{"formula": "Cd₂OSe", "sg": "I4̄2d, no. 122", "xc": "DFT-HSE06", "calculated bandgap energy [eV]": 0.85}
{"formula": "caesium lead fluoride", "sg": "R3c, no. 161", "case": "neutral V_Pb, vs. pure elements, 30 atoms/cell", "xc": "DFT-r2SCAN", "remark": "doubtful", "ΔEf [eV]": 4.44}
{"formula": "CHfN₄Zr₄", "sg": "Imm2, no. 44", "case": "(010) slab, thickness t = 6.8 Å", "xc": "DFT-PBEsol", "surface formation energy [J/m²]": 1.64}
{"formula": "NiCl2", "sg": "P63mc", "case": "Al substituting for Ni, 1 in 18", "xc": "vdW-DF2", "total spin moment per cell [μB]": 33, "largest on-site spin moment [μB]": 1.445}
{"formula": "C₂HfNTi₂", "sg": "I4mm, no. 107", "case": "(110) slab, thickness t = 4.4 Å", "xc": "MS-PBEl", "electronic DOS in a window of about ±0.2 eV centered on the Fermi energy [states/eV per atom]": 0.281}
{"formula": "molybdenum(IV) bromide", "sg": "C2/m, no. 12", "xc": "mBEEF", "largest on-site spin moment [μB]": 0.942}
{"formula": "CdGeN2", "sg": "Pna21", "case": "(010) surface, 10.3 Å film", "xc": "DFT-HSE06", "calculated direct band gap [eV]": 2.286}
{"formula": "ordered Ga₀.₅Al₀.₅P", "sg": "P3m1, no. 156", "case": "neutral Al_Ga (site 3 of 4), vs. pure elements, 48 atoms/cell", "xc": "DFT-r2SCAN", "ΔEf [eV]": -0.44}
{"formula": "tantalum tungsten sulfide (TaWS₄)", "sg": "P6̄m2, no. 187", "xc": "optB88-vdW", "electronic DOS in a window of about ±0.4 eV centered on the Fermi energy [states/eV per atom]": 0.359}
{"formula": "B₃GaInSb₅", "sg": "Cm, no. 8", "xc": "PET-MAD-S 1.6 (machine-learned potential)", "cell volume per atom [A^3/atom]": 22.6}
{"formula": "Nb-Ir compound Nb₃Ir", "sg": "Pm3̄n, no. 223", "case": "Ni_Ir, 1-in-8 replacement", "xc": "DFT-r2SCAN", "substitutional energy [eV]": 1.80}
{"formula": "Y-Ag-Zn compound Y₅AgZn₂", "sg": "Fmmm, no. 69", "xc": "OFR2", "electronic DOS in a window of about ±0.4 eV centered on the Fermi energy [states/eV per atom]": 1.145}
{"formula": "Co-Ni compound CoNi₂", "sg": "P3̄m1, no. 164", "case": "(0001) slab, thickness t = 6.0 Å", "xc": "DFT-r2SCAN", "calculated bandgap energy [eV]": 0.00}
{"formula": "cadmium zinc selenide (Cd₂ZnSe₃)", "sg": "Imm2, no. 44", "case": "Cu_Cd, 1-in-10 replacement", "xc": "DFT-PBEsol", "substitutional energy [eV]": 1.43}
{"formula": "Ca-Mg compound CaMg₃", "sg": "P6₃/mmc, no. 194", "case": "(101̄1) slab, thickness t = 11.8 Å", "xc": "DFT-r2SCAN", "electronic DOS in a window of about ±0.2 eV centered on the Fermi energy [states/eV per atom]": 0.618}
{"formula": "Mg-Au-Sn compound MgAu₂Sn", "sg": "P4/mmm, no. 123", "case": "neutral Mg_Sn, vs. pure elements, 32 atoms/cell", "xc": "DFT-PBEsol", "ΔEf [eV]": -0.83}
{"formula": "titanium tin oxide (TiSn₂O₆)", "sg": "P4₂/mnm, no. 136", "case": "N_O (site 2 of 2), 1-in-24 replacement", "xc": "r2SCAN+D3(BJ)-ATM", "total spin moment per cell [μB]": 1, "largest on-site spin moment [μB]": 0.753}
{"formula": "Ru3Ir", "sg": "P63/mmc", "xc": "DFT-HSE06", "electronic DOS in a window of about ±0.2 eV centered on the Fermi energy [states/eV per atom]": 0.712}
{"formula": "Ca-Pt-Zn compound Ca₂Pt₃Zn", "sg": "R3̄m, no. 166", "case": "neutral Nᵢ, vs. pure elements, 24 atoms/cell", "xc": "vdW-DF3-opt2", "remark": "doubtful: it includes the strain energy of another functional's geometry", "ΔEf [eV]": 1.62}
{"formula": "Mg-W-Ir compound MgW₄Ir₅", "sg": "P4/mmm, no. 123", "xc": "DFT-r2SCAN", "a-axis lattice constant [angstrom]": 2.792, "c lattice constant [angstrom]": 19.13}
{"formula": "zirconium rhenium selenide (ZrReSe₄)", "case": "In_Re in a sheet, 1-in-6 replacement", "xc": "DFT-PBEsol", "electronic DOS in a window of about ±0.4 eV centered on the Fermi energy [states/eV per atom]": 0.432}
{"formula": "Mo-Pt-Cu compound MoPt₃Cu₂", "sg": "P4/mmm, no. 123", "case": "(101) slab, thickness t = 10.7 Å", "xc": "DFT-r2SCAN", "calculated bandgap energy [eV]": 0.00}
{"formula": "ZrTe3", "sg": "P21/m", "case": "sheet, 3 layers", "xc": "HISS", "electronic DOS in a window of about ±0.2 eV centered on the Fermi energy [states/eV per atom]": 0.198}
{"formula": "chalcopyrite magnesium germanium diarsenide", "case": "P_Ge, 1-in-8 replacement", "xc": "r2SCAN+rVV10", "calculated widest band gap in the vicinity of the Fermi level [eV]": 0.935, "calculated highest occupied to lowest unoccupied eigenvalue gap [eV]": 0.000}
{"formula": "N₂OTaY", "sg": "Pmc2₁, no. 26", "case": "(110) slab, thickness t = 6.3 Å", "xc": "DFT-HSE06", "valence band maximum below the vacuum level [eV]": 6.76}
{"formula": "AuSb2S2", "sg": "P-1", "xc": "BEEF-vdW", "electronic DOS in a window of about ±0.4 eV centered on the Fermi energy [states/eV per atom]": 0.235}
{"formula": "Ti-V-Mo compound TiV₂Mo", "sg": "Fm3̄m, no. 225", "case": "(110) slab, thickness t = 6.5 Å", "xc": "DFT (LDA)", "work function [eV]": 4.36}
{"formula": "ordered Sr₀.₅Ca₁.₅Zn", "sg": "P4/mmm, no. 123", "xc": "PET-OMAD-S (machine-learned potential)", "Hill-averaged shear modulus GH [GPa]": 16.51, "E_Hill [GPa]": 40.20, "elastic constant C11 [GPa]": 49.77, "elastic constant C12 [GPa]": 9.95, "elastic constant C13 [GPa]": 14.22, "elastic constant C33 [GPa]": 37.98}
{"formula": "magnesium chromium oxide (Mg₂Cr₂O₇)", "case": "(110)-oriented film, thickness ≈ 15 Å, indices referred to the ordered cell, Se substituted for the outermost O", "xc": "PBEsol+DMFT", "largest local d moment surviving at long times in the paramagnet [μB]": 2.183, "largest instantaneous d-shell magnetic moment [μB]": 2.566}
{"formula": "ordered FeGa₀.₂₅Al₀.₇₅", "sg": "Pmmm, no. 47", "case": "Zn_Fe (next to 6 Al and 2 Ga), doped with 25% zinc", "xc": "PBEsol+DMFT", "largest local d moment surviving at long times in the paramagnet [μB]": 0.517, "largest instantaneous d-shell magnetic moment [μB]": 1.750}
{"formula": "Cr-Ir-Rh-Pd compound Cr₂Ir₃Rh₉Pd₂", "sg": "Fmm2, no. 42", "xc": "PET-OMat-S (machine-learned potential)", "transverse wave speed cT in a polycrystalline solid [km/s]": 3.173, "Debye temperature from elastic constants [K]": 435.9}
{"formula": "Ba-Pt-Au-Al compound Ba₂PtAuAl₄", "sg": "Amm2, no. 38", "case": "(010) slab, thickness t = 6.4 Å", "xc": "DFT-PBEsol", "surface formation energy [J/m²]": 1.05}